| Formula | Case | Method | Remark | Result |
|---|---|---|---|---|
| clean W(110) | H2 adsorbed on a full inhibitor layer of trimethoxy(propyl)silane (bound by Si(nPr)(OMe)3 → SiC5H13O2* + CH2O* + ½ H2; 2.0 per nm²), 1.48 nm² supercell, gas pressure 10 Pa | transition-state theory on optB88-vdW//r2SCAN+rVV10 | r2SCAN+rVV10 missed its lab check on layers' densities and losses; the reference surface relaxed to a lower form | log10 of the equilibrium fractional coverage by the intact molecule, ignoring reactions (250 °C) -6.5 |
| a-Al2O3 with a surface OH coverage of 7.2 per nm² | isopropoxodimethylaluminium adsorbed, 1.11 nm² supercell, gas pressure 10 Pa | transition-state theory on HSE06-D3(BJ)//r2SCAN+rVV10 | not checked against measurements; includes a surface proton's move; one patch of a glass that a learned potential made; the slab has a lower form | log10 of the equilibrium fractional coverage by the intact molecule, ignoring reactions (250 °C) 0.0 |
| Cu2O(100) surface bearing 5.6 bridging OH groups per nm², representing the native oxide of copper | HfCl4 adsorbed on a full inhibitor layer of 3-hexyne (bound by hexyne + H* → C6H11*; 2.8 per nm²), less one molecule per cell,, 1.43 nm² supercell, gas pressure 10 Pa | transition-state theory on HSE06-D3(BJ)//r2SCAN+rVV10 | not checked against measurements; with estimated vibrations | log10 of the equilibrium fractional coverage by the intact molecule, ignoring reactions (250 °C) -1.4 |
| amorphous Si3N4 surface with 4.3 NH2 nm⁻² and 4.3 NH nm⁻² | 3-hexyne adsorbed, 1.16 nm² supercell, gas pressure 10 Pa | transition-state theory on HSE06-D3(BJ)//r2SCAN+rVV10 | not checked against measurements; one patch of a glass that a learned potential made; the slab has a lower form | log10 of the equilibrium fractional coverage by the intact molecule, ignoring reactions (250 °C) -5.5 |
| pristine (100) surface of TiN | tetrakis(dimethylamido)hafnium adsorbed on a full inhibitor layer of butanal (bound by butanal → C4H7O* + ½ H2; 5.6 per nm²), 1.78 nm² supercell, gas pressure 10 Pa | transition-state theory on r2SCAN+rVV10 | not checked against measurements; with estimated vibrations | log10 of the equilibrium fractional coverage by the intact molecule, ignoring reactions (250 °C) -9.6 |
| a-SiO2 with a surface OH coverage of 4.1 per nm² | bis(cyclopentadienyl)dimethylhafnium adsorbed on a full inhibitor layer of (dimethylamino)trimethylsilane (bound by SiMe3(NMe2) + H* → SiC3H9* + C2H7N; 2.8 per nm²), 1.45 nm² supercell, gas pressure 10 Pa | transition-state theory on r2SCAN+rVV10 | not checked against measurements; one patch of a glass that a learned potential made; the slab has a lower form; with estimated vibrations | log10 of the equilibrium fractional coverage by the intact molecule, ignoring reactions (250 °C) -9.2 |
| clean Mo(110) | tetrakis(dimethylamido)hafnium adsorbed on a full inhibitor layer of acetic acid (bound by AcOH → C2H3O* + O* + ½ H2; 3.9 per nm²), 1.54 nm² supercell, gas pressure 10 Pa | transition-state theory on optB88-vdW//r2SCAN+rVV10 | not checked against measurements; with estimated vibrations | log10 of the equilibrium fractional coverage by the intact molecule, ignoring reactions (250 °C) -5.7 |
| silicon (100) surface, 2×1 dimer reconstruction, with one hydrogen atom on each dimer atom | SiHCl3 adsorbed, 1.18 nm² supercell, gas pressure 10 Pa | transition-state theory on optB88-vdW//r2SCAN+rVV10 | not checked against measurements | log10 of the equilibrium fractional coverage by the intact molecule, ignoring reactions (250 °C) -8.6 |
| bare Ru(0001) | pentakis(dimethylamido)tantalum adsorbed on a full inhibitor layer of acetylacetone (enol) (bound by Hacac → C5H7O2* + ½ H2; 2.5 per nm²), less one molecule per cell,, 1.57 nm² cell, gas at 10 Pa | transition-state theory on r2SCAN+rVV10 | not checked against measurements; with estimated vibrations | log10 of the equilibrium fractional coverage by the intact molecule, ignoring reactions (250 °C) -5.4 |
| amorphous HfO2 with 6.7 OH per nm² | tetrakis(ethylmethylamido)hafnium adsorbed on a full inhibitor layer of butanethiol (bound by BuSH + OH* → C4H9S* + H2O; 3.3 per nm²), less one molecule per cell,, 1.19 nm² cell, gas at 10 Pa | transition-state theory on HSE06-D3(BJ)//r2SCAN+rVV10 | not checked against measurements; one patch of a glass that a learned potential made; with estimated vibrations | log10 of the equilibrium fractional coverage by the intact molecule, ignoring reactions (250 °C) -5.5 |
| hydroxylated m-ZrO2(-111), bridging OH coverage 4.5 nm⁻² | bis(ethylcyclopentadienyl)ruthenium adsorbed on a full inhibitor layer of acetic acid (bound by AcOH + OH* → C2H3O2* + H2O; 4.5 per nm²), 1.33 nm² supercell, gas pressure 10 Pa | transition-state theory on rev-vdW-DF2//r2SCAN+rVV10 | not checked against measurements; with estimated vibrations | log10 of the equilibrium fractional coverage by the intact molecule, ignoring reactions (250 °C) -7.3 |
| a-Ta2O5 with a surface OH coverage of 4.7 per nm² | MoCl5 adsorbed on a full inhibitor layer of aniline (bound by aniline + OH* → C6H6N* + H2O; 3.9 per nm²), less one molecule per cell,, 1.27 nm² supercell, gas pressure 10 Pa | transition-state theory on HSE06-D3(BJ)//r2SCAN+rVV10 | not checked against measurements; one patch of a glass that a learned potential made; the adsorbed precursor is ionized, so this holds only at about one per cell; the slab has a lower form; with estimated vibrations | log10 of the equilibrium fractional coverage by the intact molecule, ignoring reactions (400 °C) -3.8 |
| clean Cu(111) | bis(ethylcyclopentadienyl)ruthenium adsorbed on a full inhibitor layer of butylamine (bound by BuNH2 → C4H10N* + ½ H2; 6.1 per nm²), 1.48 nm² supercell, gas pressure 10 Pa | transition-state theory on rev-vdW-DF2//r2SCAN+rVV10 | not checked against measurements; with estimated vibrations | log10 of the equilibrium fractional coverage by the intact molecule, ignoring reactions (250 °C) -11.7 |